Relaxed structures from a DFT study of SiH3SiH2SiH2 adsorbed on Ru/Si-terminated CsCl-type RuSi(110) precovered with 6.2 CO per nm²

They can include metastable forms and reference structures, such as a clean host or a free molecule. Learned potentials proposed many of the starting structures, and made any amorphous part.

A slab (C6H7O6Ru32Si35), relaxed in rev-vdW-DF2 with the first 32 atoms held:
86
Lattice="10.1525 0 0 -3.3842 9.5719 0 0 0 25" pbc="T T F"
Ru 0.846 1.196 6
Si 3.384 1.196 6
Ru 5.922 1.196 6
Si 8.46 1.196 6
Si 0 3.59 6
Ru 2.538 3.59 6
Si 5.076 3.59 6
Ru 7.614 3.59 6
Ru -0.846 5.982 6
Si 1.692 5.982 6
Ru 4.23 5.982 6
Si 6.768 5.982 6
Si -1.692 8.375 6
Ru 0.846 8.375 6
Si 3.384 8.375 6
Ru 5.922 8.375 6
Si 0 0 8.072
Ru 2.538 0 8.072
Si 5.076 0 8.072
Ru 7.614 0 8.072
Ru -0.846 2.393 8.072
Si 1.692 2.393 8.072
Ru 4.23 2.393 8.072
Si 6.768 2.393 8.072
Si -1.692 4.786 8.072
Ru 0.846 4.786 8.072
Si 3.384 4.786 8.072
Ru 5.922 4.786 8.072
Ru -2.538 7.179 8.072
Si 0 7.179 8.072
Ru 2.538 7.179 8.072
Si 5.076 7.179 8.072
Si 8.447 1.181 10.146
Ru 2.565 3.584 10.143
Si 5.101 3.599 10.136
Ru 4.281 5.963 10.134
Si 6.784 6.009 10.145
Si -1.683 8.402 10.144
Ru 0.819 8.404 10.138
Ru 0.839 1.208 10.17
Si 3.407 1.22 10.15
Ru 5.932 1.185 10.182
Si -0.007 3.584 10.156
Ru 7.626 3.585 10.175
Si 1.654 5.939 10.151
Ru -0.871 6.007 10.153
Si 3.361 8.343 10.155
Ru 5.909 8.384 10.173
Ru 2.434 7.008 12.147
Si 6.785 2.372 12.187
Si 1.699 2.455 12.176
Ru 0.769 4.72 12.21
Si -1.665 4.798 12.207
Si 3.454 4.783 12.199
Si 5.008 7.145 12.198
Si -0.005 7.237 12.225
Si 1.669 9.453 12.226
Si 6.725 9.568 12.176
Ru 2.6 0.12 12.3
Ru 9.253 2.296 12.342
Ru 4.292 2.5 12.306
Ru 6.012 4.88 12.308
Ru -2.468 7.29 12.319
Ru 4.139 9.456 12.353
H 0.794 4.795 14.001
C 2.279 0.375 14.157
C 4.497 2.283 14.188
C -0.823 2.361 14.235
C 6.041 4.829 14.207
C -2.602 7.381 14.211
C 4.097 9.361 14.245
Si 2.03 5.88 14.261
H 3.03 4.912 14.85
O 2.046 0.597 15.267
O 4.657 2.14 15.323
O -0.781 2.382 15.39
O 6.062 4.815 15.361
O 7.475 7.476 15.361
O 4.05 9.266 15.396
H 0.467 8.239 15.695
Si 1.141 6.985 16.142
H -1.355 5.054 16.292
H 2.317 7.349 16.99
Si -0.321 5.527 17.256
H 0.465 4.356 17.744
H -0.985 6.207 18.406

A slab (C6H7O6Ru32Si35), relaxed in rev-vdW-DF2 with the first 32 atoms held:
86
Lattice="10.1525 0 0 -3.3842 9.5719 0 0 0 25" pbc="T T F"
Ru 0.846 1.196 6
Si 3.384 1.196 6
Ru 5.922 1.196 6
Si 8.46 1.196 6
Si 0 3.59 6
Ru 2.538 3.59 6
Si 5.076 3.59 6
Ru 7.614 3.59 6
Ru -0.846 5.982 6
Si 1.692 5.982 6
Ru 4.23 5.982 6
Si 6.768 5.982 6
Si -1.692 8.375 6
Ru 0.846 8.375 6
Si 3.384 8.375 6
Ru 5.922 8.375 6
Si 0 0 8.072
Ru 2.538 0 8.072
Si 5.076 0 8.072
Ru 7.614 0 8.072
Ru -0.846 2.393 8.072
Si 1.692 2.393 8.072
Ru 4.23 2.393 8.072
Si 6.768 2.393 8.072
Si -1.692 4.786 8.072
Ru 0.846 4.786 8.072
Si 3.384 4.786 8.072
Ru 5.922 4.786 8.072
Ru -2.538 7.179 8.072
Si 0 7.179 8.072
Ru 2.538 7.179 8.072
Si 5.076 7.179 8.072
Ru 5.975 1.158 10.146
Si 8.46 1.202 10.147
Si -0.004 3.594 10.146
Ru 2.526 3.596 10.135
Si 6.767 5.983 10.149
Ru 0.808 1.227 10.159
Si 3.366 1.175 10.174
Si 5.068 3.582 10.156
Ru 7.585 3.607 10.168
Ru -0.83 5.974 10.165
Si 1.696 5.985 10.153
Ru 4.215 5.989 10.173
Si -1.68 8.395 10.172
Ru 0.846 8.378 10.159
Si 3.386 8.37 10.152
Ru 5.951 8.362 10.17
Si 0.008 0.038 12.201
Ru 2.452 0.036 12.227
Si 5.088 0.023 12.216
Ru 4.267 2.343 12.168
Si 1.721 2.412 12.211
Si 6.73 2.37 12.194
Si 3.385 4.7 12.208
Si 8.449 4.801 12.182
Si 0 7.197 12.199
Si 5.081 7.171 12.176
Ru 9.227 2.461 12.319
Ru 0.92 4.749 12.3
Ru 5.861 4.839 12.326
Ru -2.463 7.13 12.313
Ru 2.468 7.237 12.311
Ru 4.311 9.523 12.314
H -0.574 9.063 13.894
C 7.563 0.013 14.209
C 9.21 2.476 14.222
C 6.115 4.738 14.207
C 0.695 4.935 14.178
C 2.837 6.95 14.159
C 7.42 7.394 14.171
Si 3.986 2.398 14.599
Si 2.592 0.584 15.056
H 3.37 3.63 15.2
H 1.143 0.832 15.309
O 6.311 4.71 15.346
O 0.558 5.062 15.318
O 3.089 6.755 15.269
O 7.237 7.579 15.298
O 7.49 0.035 15.361
H 5.239 2.147 15.384
O 9.155 2.517 15.374
H 1.595 8.784 16.577
H -0.391 7.365 16.667
Si 0.114 8.764 16.735
H -0.258 9.388 18.039

A slab (C6H7O6Ru32Si35), relaxed in rev-vdW-DF2 with the first 32 atoms held:
86
Lattice="10.1525 0 0 -3.3842 9.5719 0 0 0 25" pbc="T T F"
Ru 0.846 1.196 6
Si 3.384 1.196 6
Ru 5.922 1.196 6
Si 8.46 1.196 6
Si 0 3.59 6
Ru 2.538 3.59 6
Si 5.076 3.59 6
Ru 7.614 3.59 6
Ru -0.846 5.982 6
Si 1.692 5.982 6
Ru 4.23 5.982 6
Si 6.768 5.982 6
Si -1.692 8.375 6
Ru 0.846 8.375 6
Si 3.384 8.375 6
Ru 5.922 8.375 6
Si 0 0 8.072
Ru 2.538 0 8.072
Si 5.076 0 8.072
Ru 7.614 0 8.072
Ru -0.846 2.393 8.072
Si 1.692 2.393 8.072
Ru 4.23 2.393 8.072
Si 6.768 2.393 8.072
Si -1.692 4.786 8.072
Ru 0.846 4.786 8.072
Si 3.384 4.786 8.072
Ru 5.922 4.786 8.072
Ru -2.538 7.179 8.072
Si 0 7.179 8.072
Ru 2.538 7.179 8.072
Si 5.076 7.179 8.072
Ru 5.95 1.19 10.144
Si 8.485 1.206 10.136
Si 5.039 3.544 10.149
Si 0.015 3.618 10.146
Ru 2.513 3.616 10.149
Ru 7.667 3.57 10.133
Si 1.701 6.01 10.145
Ru 4.204 6.013 10.137
Si -1.705 8.36 10.147
Ru 0.858 1.192 10.174
Si 3.378 1.19 10.157
Ru -0.86 5.992 10.176
Si 6.747 5.95 10.154
Ru 0.838 8.387 10.172
Si 3.406 8.399 10.151
Ru 5.932 8.364 10.181
Ru 5.818 4.617 12.141
Si 5.082 0.058 12.182
Ru 4.154 2.329 12.205
Si 1.721 2.412 12.196
Si 6.84 2.393 12.202
Si 3.38 4.843 12.221
Si 8.391 4.751 12.204
Si 5.056 7.064 12.223
Si -0.04 7.178 12.184
Si -3.37 9.547 12.184
Ru 7.675 0.106 12.308
Ru -0.758 2.486 12.308
Ru 0.917 4.894 12.317
Ru 2.601 7.295 12.302
Ru -0.898 9.482 12.346
Ru 7.526 7.068 12.356
H 4.16 2.434 14.008
C 2.548 0.053 14.237
C -0.677 2.393 14.204
C 0.776 4.957 14.213
C 7.491 7.014 14.247
C 2.308 7.497 14.17
C 4.471 9.474 14.193
Si 5.407 3.494 14.255
H 6.41 2.521 14.834
O 2.093 7.673 15.292
O 4.609 9.344 15.332
O 2.586 0.153 15.387
O -0.612 2.344 15.356
O 0.69 5.024 15.363
O 7.452 6.962 15.402
H 4.49 6.155 15.728
Si 4.654 4.725 16.124
H 3.331 4.194 16.578
H 7.672 4.504 17.041
Si 6.347 4.402 17.718
H 6.193 3.026 18.276
H 6.266 5.405 18.819

A slab (C6H7O6Ru32Si35), relaxed in rev-vdW-DF2 with the first 32 atoms held:
86
Lattice="10.1525 0 0 -3.3842 9.5719 0 0 0 25" pbc="T T F"
Ru 0.846 1.196 6
Si 3.384 1.196 6
Ru 5.922 1.196 6
Si 8.46 1.196 6
Si 0 3.59 6
Ru 2.538 3.59 6
Si 5.076 3.59 6
Ru 7.614 3.59 6
Ru -0.846 5.982 6
Si 1.692 5.982 6
Ru 4.23 5.982 6
Si 6.768 5.982 6
Si -1.692 8.375 6
Ru 0.846 8.375 6
Si 3.384 8.375 6
Ru 5.922 8.375 6
Si 0 0 8.072
Ru 2.538 0 8.072
Si 5.076 0 8.072
Ru 7.614 0 8.072
Ru -0.846 2.393 8.072
Si 1.692 2.393 8.072
Ru 4.23 2.393 8.072
Si 6.768 2.393 8.072
Si -1.692 4.786 8.072
Ru 0.846 4.786 8.072
Si 3.384 4.786 8.072
Ru 5.922 4.786 8.072
Ru -2.538 7.179 8.072
Si 0 7.179 8.072
Ru 2.538 7.179 8.072
Si 5.076 7.179 8.072
Si 3.369 1.177 10.145
Si 8.475 1.209 10.139
Ru 2.562 3.574 10.146
Si 5.066 3.571 10.146
Ru -0.9 6.012 10.143
Si 6.75 5.962 10.141
Si -1.711 8.365 10.141
Ru 0.849 1.202 10.176
Ru 5.933 1.191 10.158
Si 0.022 3.627 10.168
Ru 7.627 3.585 10.158
Si 1.715 6.005 10.179
Ru 4.24 5.968 10.168
Ru 0.843 8.37 10.161
Si 3.389 8.37 10.158
Ru 5.906 8.382 10.166
Si 6.825 2.415 12.165
Si 1.737 2.488 12.21
Si -1.667 4.794 12.207
Ru 0.867 4.883 12.178
Si -0.044 7.156 12.223
Si 5.05 7.171 12.213
Si 1.699 9.547 12.151
Si 6.763 9.568 12.171
Ru 7.652 0.092 12.319
Ru 4.197 2.297 12.296
Ru -0.775 2.456 12.314
Ru 5.872 4.693 12.302
Si 3.354 4.763 12.257
Ru 7.519 7.112 12.304
Ru 2.611 7.237 12.286
Ru -0.882 9.476 12.306
H 1.799 7.807 13.598
C 2.417 0.032 14.202
C 7.621 0.267 14.213
C 4.506 2.086 14.163
C -0.462 2.347 14.185
C 6.025 4.609 14.197
C 7.407 7.238 14.198
Si 0.225 5.459 14.527
Si 3.252 6.855 14.694
H 0.042 6.942 14.77
H 4.733 6.934 14.903
H -1.052 4.886 15.065
O 7.633 0.473 15.349
O 4.735 1.893 15.278
O -0.192 2.276 15.308
H 2.723 3.664 15.306
O 6.147 4.513 15.341
O 7.31 7.334 15.344
O 2.36 0.106 15.353
H 2.715 7.957 15.557
Si 2.199 5.006 15.673
H 2.172 5.169 17.161

A slab (C6O6Ru32Si32), relaxed in rev-vdW-DF2 with the first 32 atoms held:
76
Lattice="10.1525 0 0 -3.3842 9.5719 0 0 0 25" pbc="T T F"
Ru 0.846 1.196 6
Si 3.384 1.196 6
Ru 5.922 1.196 6
Si 8.46 1.196 6
Si 0 3.59 6
Ru 2.538 3.59 6
Si 5.076 3.59 6
Ru 7.614 3.59 6
Ru -0.846 5.982 6
Si 1.692 5.982 6
Ru 4.23 5.982 6
Si 6.768 5.982 6
Si -1.692 8.375 6
Ru 0.846 8.375 6
Si 3.384 8.375 6
Ru 5.922 8.375 6
Si 0 0 8.072
Ru 2.538 0 8.072
Si 5.076 0 8.072
Ru 7.614 0 8.072
Ru -0.846 2.393 8.072
Si 1.692 2.393 8.072
Ru 4.23 2.393 8.072
Si 6.768 2.393 8.072
Si -1.692 4.786 8.072
Ru 0.846 4.786 8.072
Si 3.384 4.786 8.072
Ru 5.922 4.786 8.072
Ru -2.538 7.179 8.072
Si 0 7.179 8.072
Ru 2.538 7.179 8.072
Si 5.076 7.179 8.072
Ru 2.585 3.556 10.117
Ru 4.304 5.931 10.135
Ru -0.921 6.032 10.135
Si 1.694 5.983 10.133
Ru 0.798 8.408 10.118
Ru 0.841 1.199 10.175
Si 3.383 1.195 10.159
Ru 5.927 1.193 10.174
Si 8.461 1.197 10.162
Si 0.026 3.621 10.159
Si 5.081 3.583 10.167
Ru 7.644 3.572 10.167
Si 6.768 5.981 10.157
Si 3.359 8.346 10.159
Si -1.699 8.38 10.167
Ru 5.892 8.392 10.167
Ru 0.839 4.846 12.074
Ru 2.55 7.125 12.075
Si 10.115 0 12.197
Si 6.807 2.394 12.197
Si 1.706 2.481 12.198
Si -1.648 4.799 12.199
Si 5.033 7.168 12.2
Si 1.678 9.488 12.197
Ru 7.552 0.019 12.348
Ru -0.78 2.381 12.348
Ru 4.187 2.414 12.302
Ru 5.983 4.733 12.316
Si 3.337 4.787 12.315
Si 0.053 7.18 12.317
Ru 7.545 7.223 12.317
Ru -0.809 9.541 12.303
C 2.293 0.193 14.177
C 4.473 2.185 14.175
C -0.792 2.549 14.236
C 5.832 4.822 14.212
C -2.453 7.132 14.213
C 4.182 9.422 14.236
O 2.104 0.347 15.305
O 4.665 2.026 15.301
O -0.793 2.656 15.385
O 5.724 4.878 15.359
O -2.346 7.072 15.36
O 4.185 9.315 15.385
